Calculations on the antiperovskite Li3OCl(110) surface with DFT (r2SCAN) yield a surface energy of 0.66 J m⁻².